First-principles data

| compound | theory | TS Sc···Br distance (bond cleavage) [Å] | TS Br···Al distance (bond formation) [Å] | modulus of the imaginary harmonic frequency of the transition structure on a rigid slab [cm^-1] | ΔZPE‡ (forward) [eV] |
|---|---|---|---|---|---|
| surface reaction ScBr3* + AlH2* ⟶ AlH2Br* + ScBr2* on the Al/Sc-terminated Al3Sc(111) slab | rev-vdW-DF2 | 5.50 | 2.30 | 23 | -0.04 |